First-principles data

formula	symmetry	method	ΔE<sub>mix</sub> vs. Ibam BeCl<sub>2</sub> and Ibam BeBr<sub>2</sub> [meV atom⁻¹]
Be<sub>2</sub>BrCl<sub>3</sub>	Cm, #8	PBEsol+D3	2.681